Simulation summary

CmCdO2 [P4/mmm] was studied in PBEsol (remark: doubtful: the cell and its end members may not have kept one structure), where its ΔH_mix referenced to CmO (Fm3̄m) and CdO (Fm3̄m) equals 6.704 meV atom⁻¹.